- Pd₂Ga in contact with 3C-SiC(110): r2SCAN interface energy E_int 2.01 J m⁻²
- Y₅Si₃ in contact with CdSe(101̄0): r2SCAN interface energy E_int -1.64 J m⁻²
- TiNi₂Ga in contact with AlGaAs₂(001): r2SCAN interface energy E_int 0.91 J m⁻²
- RhTe2 on Si(110): r2SCAN interface energy E_int 0.41 J m⁻²